crystal, case, theory, remark, energy relative to the polar form [meV per 4-atom cell]
single layer of SnS-type SnSe, "at -2% biaxial strain, in a form with no polar shift, on the polar form's lattice", DFT-r2SCAN, not checked against measurements, 93.06
single layer of SnS-type GeS, "at -2% biaxial strain, in a form with no polar shift, on the polar form's lattice", DFT-PBEsol, not checked against measurements, 61.13
single-layer SnS sheet with the SnS-type lattice, "at -2% strain along the armchair axis with the other axis held, in a form with no polar shift, on the polar form's lattice", DFT-PBEsol, not checked against measurements; it has no polar well, 0.00
an SnS-type monolayer of GeSe, "at -2% strain along the zigzag axis with the other axis held, in a form with the polar displacement turned along the zigzag axis, on the polar form's lattice", r²SCAN+rVV10, "not checked against measurements; the gap closes away from the polar form, so it's sensitive to the k-mesh", 557.68